First-principles data

[r²SCAN] Cd3Mg2TeS4 (P21): magnetization M = 0.00 μB/atom